Calculated properties

rVV10 run on SrMgCuGa (space group R3m, rhombohedral) finished: formation energy = -0.19 eV/atom
PET-OMat-S (machine-learned potential) run on TiAuZnGa (space group Pmmm, orthorhombic) finished: formation energy = -0.36 eV/atom
MACE-MPA-0 (machine-learned potential) run on Ag4O3 (space group I41/amd, tetragonal) finished: formation energy = -0.20 eV/atom
PET-OMAD-S (machine-learned potential) run on Pb3CdSe2Te2 (space group R-3m, rhombohedral) finished: formation energy = -0.42 eV/atom